At the transition-state theory on optB88-vdW//r²SCAN+rVV10 level, the reaction [C5H13O2Si]* + Ru(PhEt)(Et-chd) → [C5H13O2Si]Ru(PhEt)* + Et-chd (Ru(PhEt)(Et-chd) = (1-ethyl-1,4-cyclohexadiene)(ethylbenzene)ruthenium) at a full inhibitor layer of trimethoxy(propyl)silane (bound by Si(nPr)(OMe)3 + H* → SiC5H13O2* + CH4O; 2.8 per nm²), less one molecule per cell, on amorphous SiO2 with 4.1 OH/nm² (1.45 nm² slab cell, gas phase at 10 Pa) (remark: not checked against measurements; from a constrained structure, not a true saddle; one patch of a glass that a learned potential made; the constraint may raise the top; the products lie above the transition state; the slab has a lower form; with estimated vibrations) shows a log k (base 10, k in s⁻¹) for the surface reaction from the adsorbed state at 250 °C of -17.4.
According to optB86b-vdW, a bilayer of H-WSTe (S-W-Te from the bottom) on MoSe2 in AbA BcB stacking (stacking listed bottom to top, anions in uppercase, layers strained to a common in-plane lattice constant) (remark: not checked against measurements; sensitive to the choice of valence shells) has an interlayer distance between facing atomic planes of 3.040 Å.
According to rev-vdW-DF2, Ni substituting for one Ru atom in the outermost plane of stepped Ru(10-15) has a height h of Ni above the top atoms of the bare surface of -0.05 Å, a distance of Ni from the ideal lattice position of 0.05 Å, a distance from the nickel atom to its nearest ruthenium neighbor of 2.46 Å, a Bader effective charge of Ni of -0.04 e and a largest atomic displacement in the host lattice of 0.03 Å.
At the r²SCAN+rVV10 level, a C atom (in C7H10Pt; bonded to H, 2 C and Pt) of reacted Pt(MeCp)Me3 (split into C7H10Pt (on Co) and 2 × CH3 (on Co)) on bare (0001)-oriented cobalt surface (coverage 1.19 × 10¹⁴ cm⁻²) (remark: other products may be lower) shows a bond length d(C-H) of 1.09 Å, a smallest bonded C–C distance of 1.43 Å, a d_max(C–C) of 1.48 Å, a bond length d(C-Pt) of 2.20 Å and a height above the topmost non-hydrogen atom of the adsorbate-free surface of 2.7 Å.
According to r²SCAN+rVV10, a w-AlN(0001) parallel-plate capacitor (IrAl(110) plates, shorted, V = 0) (monodomain ferroelectric 8 cation layers thick, CsCl-type IrAl constrained to its in-plane lattice, abrupt interfaces) (remark: the same calculation in HSE06 missed its lab check; the electrode is strained by up to 5.8%; sensitive to the k-mesh) has a Φn (P pointing away from the interface) of 3.07 eV, a Φn (P pointing toward the interface) of 3.11 eV, a hole Schottky barrier height with polarization pointing away from the interface of 1.86 eV and a hole injection barrier at the electrode to which the polarization points of 1.82 eV.
At the RPBE + transition-state theory with a kT/h prefactor level, a regular Zn-O bond near the interface of amorphous Al2O3 on amorphous InGa3Zn2O8 (1.6 Å into the amorphous InGa3Zn2O8 from interface 1, total charge 0, reaction: Zn-O + H2O → Zn-OH + H-O) (remark: one path at one site in one model; the bonds that change differ from those named; not checked against measurements) shows a log₁₀ of the forward reaction rate (s⁻¹) including zero-point energy at 125 °C of 5.4, a log₁₀ of the forward reaction rate (s⁻¹) including zero-point energy at 400 °C of 8.7, a log10 of the ZPE-corrected reverse rate constant in s⁻¹ at 125 °C of 8.7 and a log10 of the ZPE-corrected reverse rate constant in s⁻¹ at 400 °C of 10.7.
According to ωB97X-D3(BJ), gaseous VOBr3⁻ (doublet, anion of: tribromooxovanadium) has an E_ZPE of 0.159 eV, a harmonic wavenumber of the lowest-frequency vibration of 39 cm-1 and a highest harmonic vibrational frequency of 1129 cm-1.
At the r²SCAN-D4//ωB97X-D3(BJ) level, the gas-phase dissociation CH3CHF2 → CHF2 + CH3 (parent molecule: 1,1-difluoroethane) (remark: not checked against measurements) shows an energy required to break the bond at T = 0 K of 3.76 eV.
At the LAK on r²SCAN geometries level, an In atom (bonded to 5 O; to 6 O without the defect; 2.63 Å from the defect) at an O vacancy (charge +2; the missing O was bonded to 3 In; nearest metals In at 2.1 Å, In at 2.6 Å, In at 3.4 Å, In at 3.5 Å and In at 3.5 Å) in non-crystalline In-Zn oxide of metal composition In:Zn = 2:1 (remark: such values missed their lab check, which had only other elements; a learned potential made the glass) shows a ¹¹⁵In quadrupolar coupling constant C_Q of 193 MHz.
According to HISS, V_O with added N near the a-SiO2/a-InGaZnO4 interface (model 2) (1.2 Å into the a-InGaZnO4 from interface 1) (remark: one site in one model; the defect moves or rebonds away from this site; a nearby site is lower; a lower structure may be missing; an unsure charge correction; not checked against measurements) has an energy gain on capture of a free N atom (positive if bound), Fermi level at the a-InGaZnO4 valence band maximum of 2.90 eV.
At the RPBE + harmonic transition-state theory on rescaled rev-vdW-DF2 geometries and vibrations level, N diffusion toward the bulk at the Si-terminated NiSi2(111) surface (2.0 N atoms/nm², from the lowest-energy site within 2.58 Å below the surface to the lowest-energy site at a depth of 2.58–5.16 Å) (remark: not checked against measurements; a whole plane shifted sideways, so it may depend on the slab's size) shows a log10 k (k in s⁻¹) at 200 °C of 6.3, a log10 k (k in s⁻¹) at 300 °C of 7.5 and a log10 k (k in s⁻¹) at 400 °C of 8.3.
At the r²SCAN+rVV10 level, the reaction Si-H + H2O → Si-OH + H2 of one molecule with one Si-H bond in amorphous hydrogenated silicon-rich nitride (SiN:H) with 13 atomic percent hydrogen (simulation cell Si52N56H16) (at one 1.49 Å bond picked for a low transition state, with the attacked Si bonded to 1 H, 2 N and 1 Si, and the leaving H to 1 Si, at the transition state) (remark: the glass is a bond-switching model) shows a Bader charge on the attacked Si atom of 2.52 e, a Bader charge q(H) of the leaving atom of -0.57 e, a q_Bader(O of the molecule) of -1.33 e and a QTAIM charge of the transferred H atom of 0.49 e.
At the ωB97M-V/SMD//B3LYP-D4 level, the second transition state in the aqueous oxidation of the Si-Si bond of Si(OH)3-SiH3 (a cluster model of silicon) by H2O2 (6 further explicit waters, etchant at 1 mol/L, multistep oxidation; at this point: Si-O forms, Si-Si breaks, O-O breaks and 2 H transfers) shows a Si(central)–Si(leaving) Wiberg index of 0.64, an IAO net charge q(Si) of the central atom of 1.62 e and an IAO partial charge of the leaving silicon atom of 0.30 e.
According to r²SCAN-D4//ωB97X-D3(BJ), the reaction ZrCl2(OH)(g) + e⁻ → ZrCl2⁺(g) + OH⁻(g) + e⁻ (remark: not checked against measurements) has a thermochemical threshold at 0 K of 11.18 eV.
At the r²SCAN + transition-state theory with r²SCAN vibrations level, Ti-Si divacancy in Ti5Si3 (P63/mcm) (remark: this method missed its lab check on diffusion in compounds; uses lower magnetic states in which it wasn't relaxed) shows a log10(D_defect,c / cm² s⁻¹) at 300 °C of -12.7.
At the DLPNO-CCSD(T)/CBS//B3LYP-D4 plus ωB97M-V/SMD solvation level, the cleavage of the Ga–P bond by HF in water for the Ga(OH)2(H2O)-PH2 cluster model of GaP (pathway with the entering group first bound to the metal, at 1 M etchant with 2 more explicit waters) (remark: this method missed its lab check; in ωB97M-V/SMD it lies below a neighboring minimum, so is no barrier from that side; includes the metal's uptake of water; the metal may hold too few waters) shows a TS3 free energy vs. free reactants (Ga-P bond rupture, 25 °C) of -6.5 kJ mol⁻¹.
At the r2SCAN meta-GGA level, an In atom (bonded to 6 O; 3.93 Å from the defect) at an O vacancy holding one H (charge +1; as H on metal; the missing O was bonded to 3 In; nearest metals In at 2.1 Å, In at 2.3 Å, In at 2.5 Å, In at 3.1 Å and In at 3.2 Å) in amorphous In-Zn oxide (In:Zn = 5:1) (remark: not checked against measurements; a learned potential made the glass; without the cell's charged background, about 0.2 eV higher per unit of positive charge; with the core hole its sign may differ) shows an initial-state chemical shift of the In 1s binding energy from its mean in the defect-free film of -0.34 eV and an In 1s BE shift (initial state only, same atom, defective minus pristine) of 0.02 eV.
At the r²SCAN+rVV10 level, Au_5/1T-HfS2 (monolayer) (before reaction with the surface) (remark: this method missed its lab check; the flat form isn't level) shows an energy of the heaped or upright form less the flat-lying form of -0.56 eV.
At the r²SCAN-D4/SMD//B3LYP-D4 level, Ga–O bond cleavage in GaF2(H2O)-OGa(OH)2(H2O) (a cluster model of Ga2O3) by F⁻ in aqueous solution (pathway with the entering group first bound to the metal, at 1 M etchant with 3 more explicit waters) (remark: this method missed its lab check; includes the metal's uptake of water; the metal may hold too few waters; forms with a further bridge, which can be much lower, were left out) shows a relative Gibbs energy of the pre-reactive complex (25 °C, separated reactants as zero) of -21.4 kJ mol⁻¹, a Gibbs free energy change at 25 °C from the separated reactants to transition state 1 (Ga-F bond-forming step) of -4.3 kJ mol⁻¹, a G_rel of the intermediate after coordination of a new non-water ligand to the metal and before bond cleavage (25 °C, reference: separated reactants) of -40.9 kJ mol⁻¹, a Gibbs free energy of TS2 (Ga–O bond cleavage) relative to the separated reactants at 25 °C of -8.2 kJ mol⁻¹ and a ΔG of the product complex vs. separated reactants (25 °C) of -24.9 kJ mol⁻¹.
At the r2SCAN meta-GGA level, nitrogen substituting for oxygen in amorphous indium gallium zinc oxide (In:Ga:Zn = 2:3:1) (charge +1, as N bonded to an O, with O bonded to Ga at 2.07 Å, Ga at 2.17 Å, In at 2.51 Å, and N bonded to Ga at 2.01 Å, In at 2.13 Å, In at 2.28 Å) (remark: a learned potential made the glass) shows an oxygen–nitrogen bond length of 1.510 Å, a highest harmonic vibrational frequency of the defect atoms (host fixed) of 782 cm-1, a net Bader charge of that oxygen atom of -0.86 e and a net Bader charge of that nitrogen atom of -0.88 e.
At the r²SCAN+rVV10 with PBEsol's Born charges and ε∞ level, perovskite-phase SrTiO3 with Zr occupying 1 of the Ti sites in 4 formula units ((111) film at 0% biaxial strain, space group P1, pseudocubic axes a ≤ b ≤ c, single domain at 0 K and fixed strain) (remark: this method missed its lab check; for one orientation of the dopants; the cell is polar, so this may be a frozen ferroelectric's response; omits the quantum motion that keeps real SrTiO3 non-polar) shows a smallest principal component of the static permittivity tensor of 48.8, a second-largest principal static dielectric constant of 105 and a maximum static dielectric eigenvalue ε_max of 150.
At the transition-state theory on HSE06-D3(BJ)//r²SCAN+rVV10 level, the reaction O-H* + GeCl4 → O-GeCl3* + HCl on amorphous Al2O3 with 7.2 OH per nm² (1.11 nm² cell, gas at 10 Pa) (remark: r2SCAN+rVV10 missed its lab check on sticking probabilities; includes a surface proton's move; one patch of a glass that a learned potential made; the slab has a lower form) shows a log10 of the site-normalised net rate (s⁻¹) at 150 °C, parallel reactions not considered of 4.2, a log10 of the site-normalised net rate (s⁻¹) at 250 °C, parallel reactions not considered of 4.2, a log10 of the site-normalised net rate (s⁻¹) at 350 °C, parallel reactions not considered of 4.0 and a log10 of the site-normalised net rate (s⁻¹) at 450 °C, parallel reactions not considered of 3.6.
According to rev-vdW-DF2, the loss of one H atom from adsorbed CH2C(O)CHCHCH to the Mo(110) surface, leaving CH2C(O)CHCCH* and H* has a breaking C-H bond distance at the TS of 1.43 Å, a magnitude of the TS imaginary frequency with the slab atoms held fixed of 801 cm-1, a net charge on the adsorbate at the saddle point (Bader partitioning) of -2.02 e and an E_ZPE(TS) − E_ZPE(IS) of -0.14 eV.
At the transition-state theory on rev-vdW-DF2//r²SCAN+rVV10 level, the etch step *TiI + *I → TiI2(g) (the Ti is an adatom, and takes I from the terrace) on Ti(0001) with a terrace I density of 0.8 per nm² (periodic surface cell, 1.19 nm² in area) (remark: not checked against measurements; its electronic state is in doubt; r2SCAN+rVV10's magnetism here may be an artefact; the products lie above the transition state; the saddle may be that of another motion) shows a log10 of the first-order rate constant k (s⁻¹) for crossing the barrier at 25 °C of 11.2, a log10 of the first-order rate constant k (s⁻¹) for crossing the barrier at 250 °C of 11.7 and a log10 of the first-order rate constant k (s⁻¹) for crossing the barrier at 600 °C of 11.9.